## GdRuC₄ (Pbam, orthorhombic)
PBE+U results
net spin moment: 1.18 μ_B/atom

## BaSnTi₂O₆ (P4mm, tetragonal)
PBEsol+U results
electron effective mass: 0.96 m₀

## LuYNi₄Si₄ (C2/m, monoclinic), biaxially strained by -1.5% in the (001) plane
PBEsol results
longest Si–neighbour distance in the first coordination sphere: 2.352 Å
perpendicular strain ε⊥ along the (001) normal: 1.151 %

## Zn4SSe2Te (P3m1), +0.8% biaxial strain in the (0001) plane
HSE06@PBE results
computed electronic band gap: 1.23 eV

## Sn2STe (Pm)
PBE results
volume per atom: 31.4 A^3/atom

## CdHgSe₂ (R3m, rhombohedral)
PBE results
total energy with respect to the P3m1 structure: -3.37 meV atom⁻¹

## alpha-HScO₂ (Pnma, orthorhombic)
PBEsol results
lowest zone-center optical phonon frequency (negative if imaginary): 104.5 cm^-1
average electronic part of the relative permittivity: 4.046
long-wavelength refractive index n∞ averaged over polarisation directions: 2.011

## Ga₂CS (P3m1, trigonal), biaxially strained by +3.6% in the (101̄0) plane
PET-MAD-S 1.6 (machine-learned potential) results
strain energy: 23.34 meV atom⁻¹
mean in-plane normal stress in the tension-positive convention: 5.858 GPa